DFT results

The reaction Cl* + H* → HCl(g) (recombinative desorption) at the two atoms of one dimer (Si-Cl and Si-H) on H-terminated Si(001)-(2×1) apart from the reaction site, with one Sb atom in the nearest equivalent top-layer site not bonded to the reaction site (no Sb–H bond, A = 2.36 nm²) was studied in rev-vdW-DF2//r2SCAN+rVV10 (remark: not checked against measurements), where its reaction energy to the separated products equals 2.82 eV, its reaction energy with products still adsorbed equals 2.52 eV and its desorption energy of the volatile product equals 0.30 eV.